| compound | theory | remark | n-type barrier height [eV] | p-type barrier height [eV] |
|---|---|---|---|---|
| YCu5(0001)/YI3(0001) interface | r2SCAN+rVV10 with HSE06 band edges | this method failed a lab check: a barrier's change between two metals on one substrate | 0.522 | 2.86 |
| MgPd(100)/rhombohedral Al2O3(01-12) interface | r2SCAN+rVV10 with HSE06 band edges | this method failed a lab check: a barrier's change between two metals on one substrate | 3.89 | 4.30 |
| SiGe(110) covered by Mn5Si3 | r2SCAN with HSE06 band edges | - | 0.771 | 0.263 |
| TiTe2(0001)/CuAlS2(101) interface | r2SCAN+rVV10 with HSE06 band edges | this method failed a lab check: a barrier's change between two metals on one substrate | 2.05 | 1.08 |
| Fm-3m Al(100) on I-42m Cu2CdGeTe4(001) | r2SCAN+rVV10 with HSE06 band edges | this method failed a lab check: a barrier's change between two metals on one substrate | 0.0949 | 0.430 |
| Rh(100)/CaZrO3(010) interface, lattice match 2 | r2SCAN+rVV10 with HSE06 band edges | this method failed a lab check: a barrier's change between two metals on one substrate | 2.61 | 3.03 |
| Pm-3m RuAl(110) on Pnma AlO2H(100) | r2SCAN+rVV10 with HSE06 band edges | this method failed a lab check: a barrier's change between two metals on one substrate | 2.95 | 4.90 |
| monolayer GeS on Ag(111) | r2SCAN+rVV10 with HSE06 band edges | this method failed a lab check: a barrier's change between two contacts, against spectra | 0.903 | 1.50 |